compound & space group & system & method & work function Φ [eV] \\
\hline
Nb1 S4 V1 (010) surface & Cmmm, No. 65 & film thickness 16.6 Å & vdW-DF-cx & 5.3 \\
Al1 Ti1 (11-20) surface & P-6m2, No. 187 & film thickness 8.5 Å & PBEsol & 3.4 \\